Simulation summary

Cr₆AgSe₈ in R3̄ (with the lattice vectors of Mo₆AgSe₈) was studied in PBEsol+DMFT, where its long-time d-shell moment in the paramagnet (maximum over sites) equals 0.420 μB, its largest instantaneous d-electron local moment equals 2.003 μB and its QP mass enhancement equals 1.454. Ba2TiO3H in Immm was studied in PBEsol+DMFT, where its long-time d-shell moment in the paramagnet (maximum over sites) equals 0.709 μB, its largest instantaneous d-electron local moment equals 1.407 μB and its QP mass enhancement equals 2.784.